First-principles data

- TcVO₃ in R32: r2SCAN+U formation energy -2.00 eV per atom
- IrRuY₂(011) surface in Pmma: r2SCAN surface energy 1.39 J/m²
- Hf₅Li₂B₈ in P-3m1: PBEsol volume 12.2 Å³ per atom
- magnesium selenide in Pm-3n: r2SCAN density 2.66 g/cm³, energy above competing phases 106 meV/atom, cohesive energy 3.49 eV/atom [observed: MgSe (cubic): density = 4.2 g/cm³; MgSe (phase not stated): cohesive energy = 662 kJ/mol (heats of formation)]
- Al₃AgAsPS₂ in Pmc2₁: HSE06 calculated band gap 2.77 eV
- Ir₃Fe in Pm-3m: r2SCAN net magnetic moment 0.00 μB per atom
- Ta₄In₃BaO₁₂ in R-3m: r2SCAN net magnetic moment 0.00 μB per atom
- bismuth oxyselenide in I4/mmm: r2SCAN+rVV10 bulk modulus 91 GPa
- LiSrAlN2 in P21/c: an estimate of Ce³⁺'s light (r2SCAN+U ΔSCF and a learned potential's force constants) estimated Stokes shift of Ce³⁺ 0.30 eV, estimated width of each of Ce³⁺'s two emission bands at 300 K 228 meV
- VCrP in Pnma, (210) surface: r2SCAN+rVV10 work function 4.63 eV
- Hf₄CuBi₂S₁₁Cl in P2₁/m: r2SCAN+rVV10 formation energy -1.30 eV per atom
- barium lithium fluoride in Pm-3m: r2SCAN net magnetic moment 0.00 μB per atom
- Zn₃RuH in Imma: r2SCAN bulk modulus 146 GPa
- Al₂CaC₂ in P-3m1: HSEsol formation energy -0.30 eV per atom
- Al₄Y₄O₁₁ in P1: r2SCAN (remark: or more) holes' least distance to the next band, among the states near their edge 3.00 eV, holes' distance to the next band at their edge 3.00 eV
- In₆Li₄Se₁₁ in C2: r2SCAN+rVV10 volume 26.6 Å³ per atom
- ordered CaMg₀.₅Cd₀.₅S₂ in P2/m: r2SCAN+rVV10 calculated band gap 3.30 eV
- OsInGa2 in Pmn21: r2SCAN+rVV10 net magnetic moment 0.00 μB per atom
- NaTaB3 in R-3m: RPA on RPBE's orbitals, for r2SCAN+rVV10's lowest face surface energy by the RPA 0.53 J/m²
- Zr₃CsN₄ in R-3m: r2SCAN+rVV10 shear modulus 91 GPa, Young's modulus 229 GPa
- BaIn2O4 in Fd-3m: r2SCAN, harmonic lowest optical phonon at Γ (negative if imaginary) by r2SCAN 100 cm⁻¹, highest phonon at Γ without the LO shift by r2SCAN 598 cm⁻¹, lowest phonon among the waves that double the cell (negative if imaginary) by r2SCAN 41 cm⁻¹, most imaginary phonon (negative, or 0 if there is none) by r2SCAN 0 cm⁻¹, top of the phonon spectrum by r2SCAN 598 cm⁻¹, mean phonon frequency by r2SCAN 278 cm⁻¹
- TiInTl₃GeO₁₀ in P2₁/m: r2SCAN (remark: no self-trapped carrier was found) electron self-trapping energy 0.00 eV
- ZnBe₃Po₄(100) surface in P-43m: r2SCAN surface energy 0.45 J/m²
- pyrochlore lanthanum dititanate in Fd-3m, ion: O, by: vacancy, directions: 3: a search for hops corrected in HSE06 (with a learned potential, which alone relaxed some or all structures) migration barrier for O by vacancies in all three directions, by HSE06 0.24 eV
- Hf3TaMo4C8 in P2/m: r2SCAN net magnetic moment 0.00 μB per atom
- Al₂ZnNb in P4/mmm, compare: mixture: RPBE against the same mixture relaxed again energy in RPBE above the mixture of its competing phases 68 meV per atom
- GdAg2RhC16N12 in Pm: r2SCAN+rVV10 (remark: the magnetic order is undecided) net magnetic moment 0.22 μB per atom
- CH₃NH₃TlGe₂Cl₆ in P1: r2SCAN+rVV10 volume 19.1 Å³ per atom
- Sn₃Mg₃Sb₂I₁₂ in P3m1: DD-r2SCANH with spin-orbit coupling excess of the least direct gap over the band gap by DD-r2SCANH 0.07 eV
- Mg8InTe6Se3 in P1: HSEsol formation energy -1.02 eV per atom
- Ni3SnGe in Pmma: r2SCAN net magnetic moment 0.00 μB per atom
- ScTe in Fm-3m: r2SCAN+rVV10 bulk modulus 70 GPa